{"formula": "gaseous SeEtF", "case": "name: ethylfluoroselenium", "xc": "binary-encounter-Bethe (BEB) theory on Hartree-Fock orbitals with an ωB97M-V threshold", "remark": "this method missed its lab check", "peak total electron-impact ionization cross section [Å²]": 9.97}
{"formula": "zinc-blende GaAs", "sg": "F-43m", "case": "Ga on As's site next to Ga on As's site, charge 0, spin 1, about Cs symmetry", "xc": "r2SCAN on HSE06 geometries", "remark": "the ground state is unsure", "net spin on all the As atoms [electrons]": 0.79, "net spin on all the Ga atoms [electrons]": 1.21}
{"formula": "low quartz (silicon dioxide)", "case": "complex formed by a Mg dopant on a Si site and a Ga dopant on a Si site, charge 0, spin 1/2, about C1 symmetry, nucleus: Mg with 4 O at 1.83 to 2.27 Å, part of the defect, 2.13 Å from the atom with the most spin", "xc": "PBEsol on HSE06 geometries", "remark": "the isotropic part lacks core polarization", "isotropic ²⁵Mg hyperfine coupling a [MHz]": 2.01, "axial ²⁵Mg hyperfine coupling b (A∥ = a + 2b) [MHz]": -0.24}
{"formula": "bimolecular oxidative-addition reaction between Rh(CH2CHCH2)(CO)2(g) and HF(g) producing RhH(CH2CHCH2)F(CO)2(g)", "xc": "ωB97M-V//ωB97X-D3(BJ)", "Eckart tunneling factor at the highest transition state (100 °C)": 2.1, "Eckart tunneling factor at the highest transition state (200 °C)": 1.6, "Eckart tunneling factor at the highest transition state (300 °C)": 1.3, "Eckart tunneling factor at the highest transition state (400 °C)": 1.2}
{"formula": "monoclinic hafnia", "sg": "P21/c, no. 14", "case": "complex formed by a Nb dopant on a Hf site and an Al dopant on a Hf site, charge 0, atom: Nb with 7 O at 1.93 to 2.31 Å, part of the defect", "xc": "HSE06 ΔSCF on r2SCAN geometries", "remark": "such values missed their lab check, which had only other elements", "core-level Nb 3d binding-energy shift (relative to Nb on Hf's site at charge +1) [eV]": -0.47}
{"formula": "a shorted capacitor of polar (Pca21) Hf0.5Zr0.5O2 (001) between Si-ended CoSi2(001) electrodes", "case": "8 cation planes thick, ordered alloy, fluorite-type CoSi2 strained to fit the film, abrupt single-domain model, polarization counted from cubic fluorite, with 1/2 N added for each outermost cation at its top interface, polarized away from the top interface", "xc": "PBEsol on r2SCAN+rVV10 geometries", "remark": "not checked against measurements; the electrode is strained by up to 5.1%", "shift of the top interface's electron barrier from the stoichiometric interface's [eV]": -0.29}
{"formula": "the reaction SiH4* → SiH3* + H* on Si-terminated NiSi2(111) precovered with 15.6 Ni per nm²", "case": "1.15 nm² cell", "xc": "r2SCAN+rVV10//rev-vdW-DF2", "remark": "not checked against measurements", "reaction energy (each species adsorbed separately) [eV]": -0.23}
{"formula": "the gas-phase protolysis Ga(CH3)3 + (CH3)2NNH2 → Ga(CH3N(CH3)NH)(CH3)2 + CH4", "xc": "ωB97M-V//ωB97X-D3(BJ)", "remark": "this method missed its lab check on activation energies", "activation enthalpy at 298 K (from separated reactants, singlet path) [kJ/mol]": 57.2}
{"formula": "cubic SrTiO3 (Pm-3m) with Cl on 4.17% of the O sites (2.1×10²¹ cm⁻³)", "case": "periodic array of neutral dopants, at the undoped r2SCAN lattice, no spin-orbit coupling", "xc": "HSE06 on r2SCAN geometries", "remark": "this method missed its lab check; forms that distort the whole host were lower", "optical effective mass (undoped host with as many electrons in rigid bands) [m_e]": 0.729, "unscreened plasma energy (undoped host with as many electrons in rigid bands) [eV]": 1.99}
{"formula": "HfO2/SiO2 dielectric stack on the (001) surface of Si0.75Ge0.25 constrained in plane to the Si lattice constant", "case": "Si dangling bond (backed by two Ge and one Si) with added OH (charge 0; 0.3 Å into the amorphous SiO2 from the Si0.75Ge0.25/SiO2 interface at the channel's lower face; nearest its centre are O at 0.5 Å, H at 1.0 Å and Si at 1.3 Å) in a stack", "xc": "PBEsol on HSE06 geometries", "remark": "atoms' shifts narrowly missed their lab check; one small model of the interface; the alloy is an ordered stand-in", "initial-state Si 2p binding-energy shift caused by the defect (one atom 4.7 Å from the defect's centre) [eV]": 0.03}
{"formula": "a-SiC:H (42 at.% H, Si40C44H60)", "case": "reaction Si-C + CH3OH → Si-OCH3 + H-C of one molecule with one Si-C bond, at one 1.88 Å bond picked for a low transition state, with the attacked Si bonded to 4 C, and the leaving C to 4 Si at angles of 85°, 119° and 137° to the bond, in the product", "xc": "r2SCAN+rVV10", "remark": "the glass is a bond-switching model; other bonds change too; the attacked bond doesn't fully break", "Bader charge of the attacked Si [e]": 2.75, "Bader charge of the leaving C [e]": -2.27, "Bader charge of the molecule's O [e]": -1.38, "Bader charge of the transferred H [e]": 0.11}
{"formula": "In-Ga-Zn oxide (amorphous, 2:3:1 metal atomic ratio)", "case": "In atom (neighbours O at 2.06, 2.07, 2.07, 2.09 and 2.43 Å; nearest metal Ga at 2.94 Å; 2.76 Å from the defect) at interstitial H (charge +1; as a hydroxyl; nearest metals In at 2.5 Å, In at 2.6 Å, In at 2.8 Å, In at 2.9 Å and Ga at 3.1 Å)", "xc": "HSE06 on r2SCAN geometries", "remark": "such values missed their lab check, which had only other elements; a learned potential made the glass", "quadrupole coupling C_Q of ¹¹⁵In [MHz]": 524, "field-gradient asymmetry η": 0.38}